First-principles data

Formula; Case; Theory; Remark; Result
N-terminated rock-salt TaN(111) / CsCl-type RuAl(110) junction; layers listed bottom to top, 12:8 commensurate supercell, up to 2.2% strain, close-packed directions misaligned by 8° between successive crystals; r2SCAN + Landauer transport; "this method missed its lab check on sharp joins of pure metals; an idealized interface; a layer is distorted or partly rebuilt; it has moments that may be an artifact"; "specific resistance (resistance × area) 10.5 fΩ m²; average reflection probability of electrons arriving from the overlying RuAl 93.4 %; conductance per area from the Landauer formula 0.08969 ×10¹⁵ S/m²"
Σ11 (332)[1-10] symmetric tilt grain boundary in rock-salt TiC; -; PBEsol + Landauer transport; the same calculation in r2SCAN missed its lab check on pure metals' clean boundaries; "specific resistance (resistance × area) 13.1 fΩ m²; average reflection probability R 81.2 %; conductance per area from the Landauer formula 0.06174 ×10¹⁵ S/m²"